Simulation summary

K2Po(OH)6 (R-3) / r²SCAN shifted to the HSE06 gap / refractive index at long wavelengths 1.80 / electronic permittivity 3.23 / refractive index at 589 nm 1.84 / birefringence at long wavelengths 0.005 / birefringence at 589 nm 0.008 / Abbe number 25
KNaO (#129) / DFT (r2SCAN) / hole mass (in the ab plane) 3.6 m_e / hole mass (along c) 8.1 m_e
ordered Rb₁.₅Na₀.₅AgBi (#6) / r²SCAN+rVV10 / energy above hull 31 meV/atom / cohesive energy 2.23 eV/atom / density 5.30 g/cm³ / formation energy with spin-orbit coupling -0.339 eV/atom
K₂YbCuCl₆ (#225) / r²SCAN+rVV10 / states at the Fermi level 0.51 per eV per atom
Ca₂Pd₄CuAs₃ (#115) / DFT (r2SCAN) / plasma frequency 4.00 eV / rms Fermi velocity 4.92 ×10⁵ m/s / resistivity times mean free path 15.7 ×10⁻¹⁶ Ω m² / lowest plasma frequency 3.16 eV / highest plasma frequency 4.36 eV / resistivity times mean free path along best axis 13.4 ×10⁻¹⁶ Ω m²
HoZnSn₂ (#129) / DFT (r2SCAN) (remark: metallic, and in good metals electrons carry most of the heat) / bulk over shear modulus 1.96 / longitudinal sound speed 3.69 km/s / transverse sound speed 2.04 km/s / mean sound speed 2.27 km/s / Debye temperature 238 K / minimum lattice thermal conductivity 0.54 W/(m K)
CaMnIrP₂ (#119) / DFT (r2SCAN) / bulk modulus 109 GPa
SrAcON (P4/mmm) / DFT (r2SCAN) / energy above hull 32 meV/atom / cohesive energy 5.34 eV/atom / density 7.38 g/cm³ / formation energy with spin-orbit coupling -2.101 eV/atom
ScPd₂Au₆ (#12) / DFT (r2SCAN) / states at the Fermi level per eV per atom of its element (Sc 3d) 0.48 / states at the Fermi level per eV per atom of its element (Pd 4d) 0.18 / states at the Fermi level per eV per atom of its element (Au 5d) 0.074
MnAt₂O₆ (#4) / r²SCAN+U shifted to the HSE06 gap / calculated onset above band gap 0.07 eV / onset of direct absorption at 10 per μm 2.95 eV / direct absorption at 589 nm 0.00 per μm / efficiency of an ideal solar cell 0.5 μm thick by direct absorption 8.1 %
BaCu₂F₈ (#2) / DFT (r2SCAN) / electron effective mass 6.10 electron masses
Ba₂CaYTe₄ (#10) / r²SCAN+rVV10 / formation energy -1.9 eV per atom
BaSnH₂Cl₈ (#2) / r²SCAN+rVV10 / mean Bader charge (Ba) 1.66 e / mean Bader charge (Sn) 2.14 e / mean Bader charge (H) 0.40 e / mean Bader charge (Cl) -0.57 e
CuAu₃Te₂ (#166) / DFT (r2SCAN) / r2SCAN gap without the coupling 1.05 eV
Ta2RhIrSn2 (Pm) / DFT (r2SCAN) / mean Bader basin volume (Ta) 15.7 Å³ / mean Bader basin volume (Rh) 21.5 Å³ / mean Bader basin volume (Ir) 24.5 Å³ / mean Bader basin volume (Sn) 20.1 Å³
Sc6Ti7Ni16 (Fm-3m) / DFT (r2SCAN) / formation energy -0.5 eV per atom